Simulation summary

formula  space group  functional  density of states N(E) averaged over approximately EF ± 0.4 eV [states/eV per atom]
Sc₂Sn₃Bi  I4₁/amd  r²SCAN  0.441